Calculated properties

GGA-PBEsol predicts that Sc3Ni4Zn2 in C2/m (remark: without LO-TO splitting) has a highest-frequency Γ mode without LO–TO splitting of 266 cm^-1. GGA-PBEsol gives Ga2NbTi2 in P4/mbm (remark: without LO-TO splitting) a highest-frequency Γ mode without LO–TO splitting of 338 cm^-1. GGA-PBEsol gives Pd2PtTl in P4/mmm (remark: without LO-TO splitting) a highest-frequency Γ mode without LO–TO splitting of 184 cm^-1. r²SCAN+D3(BJ) gives C26H26Br2N2Te3 in P-1 (remark: without LO-TO splitting) a highest-frequency Γ mode without LO–TO splitting of 3183 cm^-1. HSE06 gives CuPo in F-43m (remark: without LO-TO splitting) a highest-frequency Γ mode without LO–TO splitting of 156 cm^-1. EAM (force field) gives Ta2Al3Ti2 in R-3m (remark: without LO-TO splitting) a highest-frequency Γ mode without LO–TO splitting of 256 cm^-1. MACE-MPA-0 (machine-learned potential) predicts that Bi3Ca8O2P in Amm2 (remark: without LO-TO splitting) has a highest-frequency Γ mode without LO–TO splitting of 351 cm^-1. SevenNet-l3i5 (machine-learned potential) gives Pd4SbSn in P4mm (remark: without LO-TO splitting) a highest-frequency Γ mode without LO–TO splitting of 190 cm^-1. HSEsol+SOC gives LaSn in Pm-3m (remark: without LO-TO splitting) a highest-frequency Γ mode without LO–TO splitting of 107 cm^-1. SevenNet-l3i5 (machine-learned potential) predicts that Fe3Nb2Ni4 in C2/m (remark: without LO-TO splitting) has a highest-frequency Γ mode without LO–TO splitting of 253 cm^-1. r²SCAN gives Cd2Zn3Ga3 in R32 (remark: without LO-TO splitting) a highest-frequency Γ mode without LO–TO splitting of 196 cm^-1. r²SCAN+D3(BJ) gives C6H2F4 in P2_1/c (at 2 gigapascals) (remark: without LO-TO splitting) a highest-frequency Γ mode without LO–TO splitting of 3265 cm^-1. PET-MAD-S 1.6 (machine-learned potential) predicts that Ag2BiLiSe4 in I-4 (remark: without LO-TO splitting) has a highest-frequency Γ mode without LO–TO splitting of 343 cm^-1. HSE06 predicts that CoGa5U in P4/mmm (uniaxially strained by +3% along [001]) (remark: without LO-TO splitting) has a highest-frequency Γ mode without LO–TO splitting of 261 cm^-1. MACE-MPA-0 (machine-learned potential) gives Sr2CaAl7 in P-4m2 (remark: without LO-TO splitting) a highest-frequency Γ mode without LO–TO splitting of 313 cm^-1. PET-MAD-S 1.6 (machine-learned potential) predicts that Hg3MgSe2Te2 in Cmm2 (remark: without LO-TO splitting) has a highest-frequency Γ mode without LO–TO splitting of 276 cm^-1.